DFT results

When neutral Ta on the Si site (site 7 of 7) in TaSi7C8 (Cm, #8) (relative to the pure elements, supercell of 32 atoms) is calculated with PET-OMAD-S (machine-learned potential), the formation energy is 2.47 eV. When the neutral As vacancy (3-fold site) in As3Se2 (R-3m, #166) (As-rich environment, 35 atoms per supercell) is calculated with r2SCAN+D3(BJ), the formation energy is 0.73 eV. When the neutral Au vacancy (2-fold site) in ScAuOSe (P2_1, #4) (relative to the pure elements, supercell of 32 atoms) is calculated with DFT (PBEsol), the formation energy is 0.54 eV. We ran MACE-MPA-0 (machine-learned potential) on the neutral Sb vacancy (5-fold site) in Sr2Rh4BiSb3 (C222, #21) (relative to the pure elements, supercell of 30 atoms) and found that its formation energy is 3.21 eV. We ran DFT (PBEsol) on a neutral Ti-on-Sc antisite (site 3 of 5) in Sc12TiIn3 (P4/mmm) (32-atom cell, from the pure elements) and found that its formation energy is 0.53 eV. When a neutral P vacancy (next to 3 Al and 1 In) in In2AlPAs2 (P3m1) (48-atom cell, from the pure elements) is calculated with mBEEF (remark: doubtful: it includes the strain energy of another functional's geometry), the formation energy is 3.57 eV. When neutral interstitial F in Ba3Nb2TiO9 (P-3m1, #164) (relative to the pure elements, supercell of 30 atoms) is calculated with HSE06 hybrid DFT (remark: doubtful: it includes the strain energy of another functional's geometry), the formation energy is -1.02 eV. When the neutral Pt vacancy in Ti3Pt2PdZnIn2 (Amm2, #38) (relative to the pure elements, supercell of 27 atoms) is calculated with DFT (PBEsol), the formation energy is 3.39 eV. When neutral Li on the Br site in Li2PdBr6 (P-31m, #162) (relative to the pure elements, supercell of 27 atoms) is calculated with r2SCAN+D3(BJ), the formation energy is -1.40 eV. When a neutral Al vacancy in LaPd5Al2 (I4/mmm) (32-atom cell, from the pure elements) is calculated with DFT (PBEsol) (remark: doubtful), the formation energy is 2.57 eV. We ran PET-OMat-S (machine-learned potential) on the neutral Br vacancy (site 1 of 2) in KScIn2Br6 (R3, #146) (relative to the pure elements, supercell of 30 atoms) and found that its formation energy is 2.81 eV. When neutral interstitial N in arsenic (P-3m1, #164) (relative to the pure elements, supercell of 36 atoms) is calculated with rVV10, the formation energy is 1.92 eV. We ran r2SCAN meta-GGA on the neutral F vacancy (site 2 of 2) in Fr2KCdF6 (I4/m, #87) (relative to the pure elements, supercell of 30 atoms) (remark: doubtful: a label or description may not fit the structure that was computed) and found that its formation energy is 0.69 eV. We ran SevenNet-l3i5 (machine-learned potential) on neutral Pt on the Si site (4-fold site) in Sr2Pt4Si3 (C2, #5) (relative to the pure elements, supercell of 36 atoms) and found that its formation energy is 1.39 eV. When neutral interstitial O in BaYCu2Ge2 (P-3m1, #164) (relative to the pure elements, supercell of 24 atoms) is calculated with optB88-vdW (remark: doubtful: it includes the strain energy of another functional's geometry), the formation energy is -3.87 eV. We ran HSE06 hybrid DFT on a neutral Bi-on-Zr antisite in ZrPd6Bi (P4/mmm) (32-atom cell, from the pure elements) (remark: doubtful: it includes the strain energy of another functional's geometry) and found that its formation energy is 2.64 eV. When the neutral N vacancy (next to 1 Ge and 3 Si) in Sn2GeSi3N8 (R3m, #160) (relative to the pure elements, supercell of 28 atoms) is calculated with r2SCAN meta-GGA, the formation energy is 3.41 eV. We ran HSE06 hybrid DFT on the neutral La vacancy (3-fold site) in La3P2 (R-3m, #166) (P-rich environment, 35 atoms per supercell) (remark: doubtful: it includes the strain energy of another functional's geometry) and found that its formation energy is 0.58 eV. We ran PET-OMat-S (machine-learned potential) on the neutral Sc vacancy (site 2 of 3) in Sc5GaN6 (Pmmm, #47) (relative to the pure elements, supercell of 48 atoms) and found that its formation energy is 8.95 eV. When the neutral Te self-interstitial in Co2PtTe4 (Fd-3m, #227) (relative to the pure elements, supercell of 28 atoms) is calculated with HSE06 hybrid DFT (remark: doubtful: it includes the strain energy of another functional's geometry), the formation energy is 2.49 eV. We ran PET-OMat-S (machine-learned potential) on the neutral Cl vacancy in ZrSHCl (R3m, #160) (relative to the pure elements, supercell of 28 atoms) (remark: doubtful: it includes the strain energy of another functional's geometry) and found that its formation energy is 3.34 eV. We ran SCAN+rVV10 on a neutral Cs vacancy in Cs2MoF6 (P-3m1) (27-atom cell, from the pure elements) (remark: doubtful: it includes the strain energy of another functional's geometry) and found that its formation energy is 4.09 eV. When neutral interstitial H in ordered Sn0.4Si0.6 (Cm, #8) (Si-rich environment, 30 atoms per supercell) is calculated with r2SCAN+SOC (remark: doubtful: it includes the strain energy of another functional's geometry), the formation energy is 1.23 eV. We ran DFT (PBEsol) on neutral I on the Br site in a sheet of AcFBrI (relative to the pure elements, supercell of 36 atoms) and found that its formation energy is 0.54 eV.